cubic Cs<sub>4</sub>CdPb<sub>3</sub>Br<sub>12</sub> (No. 229) was studied in MACE-MPA-0 (machine-learned potential), where its E<sub>form</sub> equals -1.44 eV atom⁻¹.
trigonal ordered Cd<sub>0.2</sub>Zn<sub>0.8</sub>S (No. 156) ((0001) biaxial strain, ε = -1%) was studied in DFT (r2SCAN), where its harmonic mean of the directional hole effective masses equals 0.668 m₀, its ΔE vs. the undeformed cell equals 2.052 meV atom⁻¹ and its average in-plane stress (tensile positive) equals -1.457 GPa.
orthorhombic Na<sub>3</sub>Ba<sub>2</sub>VO<sub>6</sub> (No. 70) was studied in PBE+U, where its net spin moment equals 0.00 μB per atom.
rhombohedral BaAl<sub>2</sub>HfO<sub>6</sub> (No. 155) was studied in DFT (PBEsol), where its E<sub>form</sub> equals -2.99 eV atom⁻¹.
rhombohedral Li<sub>2</sub>SbNbO<sub>6</sub> (No. 146) was studied in DFT (PBE), where its E<sub>form</sub> equals -2.08 eV atom⁻¹.
hexagonal InGa<sub>2</sub>P<sub>3</sub> (No. 186) was studied in GFN1-xTB (tight binding), where its Hill shear modulus equals 35.04 GPa, its Young's modulus (Voigt–Reuss–Hill average) equals 90.50 GPa, its second-order elastic constant C<sub>11</sub> equals 119.6 GPa, its second-order elastic constant C<sub>12</sub> equals 49.98 GPa, its second-order elastic constant C<sub>13</sub> equals 39.91 GPa and its second-order elastic constant C<sub>33</sub> equals 153.8 GPa.
Experimentally, AlSb (zincblende, F-43m) has a density of 4.279 g/cm³. Within DFT (PBEsol), rock-salt AlSb is found to have a density of 5.354 g/cm³, a mean NN distance of 2.847 angstrom, a unit-cell edge length a of 5.693 angstrom and a mean bond length between the Sb site and its 6 nearest neighbours of 2.847 angstrom.
trigonal CaMg<sub>2</sub>Bi<sub>2</sub> (No. 164) was studied in WC (remark: without LO-TO splitting), where its ω<sub>max</sub>(Γ) equals 234 cm-1.
Within r²SCAN+D4, GaB7N8 (Imm2) (at 1.5 GPa) is found to have a volume per atom of 9.4 Å³/atom.
Within MACE-MPA-0+D3(BJ) (machine-learned potential), orthorhombic BaPbTi<sub>2</sub>O<sub>6</sub> (No. 25) (remark: doubtful: it relaxed to a cell whose proportions differ from the given one's by over 8%) is found to have a volume per atom of 13.0 Å³/atom.
Within MACE-MPA-0+D3(BJ) (machine-learned potential), trigonal ordered Hg<sub>0.5</sub>Zn<sub>0.5</sub>Se (No. 156) (sheared by +3% between the [11-20] and [1-100] axes) is found to have a ΔE vs. the undeformed cell of 0.929 meV atom⁻¹ and a shear stress τ of 0.386 GPa.
Within DFT (r2SCAN), monoclinic ordered Hf<sub>0.5</sub>Zr<sub>0.25</sub>Ti<sub>0.25</sub>O<sub>2</sub> (No. 8) (under an applied pressure of 8 GPa) is found to have a longest O bond length in the first coordination shell of 2.164 angstrom and a relative change in volume ΔV/V<sub>0</sub> of -3.842 %.
trigonal ordered In<sub>0.5</sub>Ga<sub>0.25</sub>Al<sub>0.25</sub>N (No. 156) was studied in DFT (PBE), where its unit-cell edge length a equals 3.372 angstrom, its c lattice constant equals 11.05 angstrom, its density equals 5.835 g/cm³ and its mean NN distance equals 2.014 angstrom.
orthorhombic Ca<sub>2</sub>ZnGe (No. 69) was studied in DFT (PBE), where its density equals 3.812 g/cm³, its mean NN distance equals 2.965 angstrom, its unit-cell edge length a equals 8.006 angstrom, its unit-cell parameter b equals 9.742 angstrom, its c lattice constant equals 9.748 angstrom and its mean bond length between the Zn site and its 10 nearest neighbours equals 3.125 angstrom.
tetragonal ordered Sr<sub>0.5</sub>Ca<sub>0.5</sub>TiO<sub>3</sub> (No. 123) was studied in DFT (PBEsol), where its volume per atom equals 11.6 Å³/atom.
orthorhombic ordered Si<sub>0.5</sub>Ge<sub>0.5</sub> (No. 40) (-1.6% axial strain in the [100] direction) was studied in DFT (PBEsol), where its calculated minimum direct band gap equals 0.212 eV.
tetragonal MgTi<sub>11</sub>Si<sub>8</sub> (No. 83) ((001) biaxial strain, ε = -0.8%) was studied in DFT (r2SCAN), where its electronic density of states near the Fermi level (within about 0.4 eV) equals 0.687 states/eV per atom.
Within SCAN, Ba2SbI (P3m1) is found to have an E<sub>form</sub> of -1.57 eV atom⁻¹.
In the lab, unstrained HfO2 (phase not stated) shows an electronic permittivity of 4 (refractive index squared) and a refractive index of 1.95 (infrared). cotunnite HfO<sub>2</sub> (No. 62) ((010) biaxial strain, ε = +1%) was studied in DFT (PBE), where its lowest optical-branch frequency at the BZ center (negative for an imaginary mode) equals 77.17 cm-1, its average high-frequency dielectric constant equals 5.675 and its orientationally averaged refractive index in the long-wavelength limit equals 2.382.
NbVO4 (Cmmm) was studied in DFT (PBEsol) (remark: not the ground state; doubtful), where its electronic density of states near the Fermi level (within about 0.4 eV) equals 0.667 states/eV per atom.
orthorhombic ordered Ge<sub>0.375</sub>Si<sub>0.625</sub> (No. 25) was studied in PET-OMat-S (machine-learned potential) (remark: without LO-TO splitting), where its ω<sub>max</sub>(Γ) equals 479 cm-1.
hexagonal ordered InSe<sub>0.5</sub>S<sub>0.5</sub> (No. 187) was studied in SevenNet-l3i5 (machine-learned potential) (remark: doubtful: it includes the strain energy of another functional's geometry), where its E<sub>form</sub> equals -0.52 eV atom⁻¹.
tetragonal NaBiSn<sub>2</sub>O<sub>6</sub> (No. 123) was studied in SevenNet-0+D3(BJ) (machine-learned potential), where its volume per atom equals 13.3 Å³/atom.
Within DFT (PBE), trigonal TiWN<sub>2</sub> (No. 164) (under an applied pressure of 15 GPa) (remark: doubtful) is found to have an average electron speed at the Fermi level of 4.154 10⁵ m/s.
Within SevenNet-0 (machine-learned potential), tetragonal La<sub>2</sub>ScAlO<sub>6</sub> (No. 87) is found to have a volume per atom of 12.2 Å³/atom.
Within MEAM (force field), tetragonal MnFeNi<sub>6</sub> (No. 123) ((110) biaxial strain, ε = -1.5%) is found to have a ΔE vs. the undeformed cell of 5.319 meV atom⁻¹ and an average in-plane stress (tensile positive) of -5.112 GPa.
Within SevenNet-0 (machine-learned potential), Sr2RuNbO6 (P4/mmm) (remark: without LO-TO splitting) is found to have an ω<sub>max</sub>(Γ) of 646 cm-1.
orthorhombic EuFe<sub>2</sub>Pt<sub>4</sub>Ga<sub>6</sub> (No. 71) was studied in PBE+U, where its calculated band gap on the k-point mesh, which may exceed the true gap (0 if below 0.1 eV) equals 0.00 eV.
CuAu-ordered GaP<sub>0.5</sub>As<sub>0.5</sub> was studied in DFT (r2SCAN), where its B<sub>0</sub> equals 84 GPa.
Within DFT (PBE), Ru3Sb (Pmmn) is found to have a lowest optical-branch frequency at the BZ center (negative for an imaginary mode) of 84.36 cm-1.
TaO2Cl (P4/mmm) was studied in DFT (LDA) (remark: doubtful: it includes the strain energy of another functional's geometry), where its E<sub>form</sub> equals -2.54 eV atom⁻¹.
Within DFT (r2SCAN), rhombohedral VCo<sub>2</sub>AlO<sub>6</sub> (No. 146) (remark: doubtful: it includes the strain energy of another functional's geometry) is found to have an E<sub>form</sub> of -2.14 eV atom⁻¹.